Simulation summary

With DFT-PBEsol, we obtain for BaSrCuAs2 (space group No. 36) ([001], [010] shear strain component = +4.5%) a density of states within about 0.2 eV of the Fermi level of 0.605 states/eV per atom, an energy relative to the unstrained cell of 3.236 meV/atom and a shear stress of 0.870 GPa.
Calculations on InGa3BSb5 (space group No. 160) with rMS-RPBEl yield a volume of 28.3 Å³/atom.
With MACE-MPA-0 (machine-learned potential), we obtain for LaCuOSe (space group P4/nmm) a formation energy of -2.10 eV/atom.
Calculations on Ca4SSe3 (space group P4/mmm) with DFT (r2SCAN) yield a volume of 25.5 Å³/atom.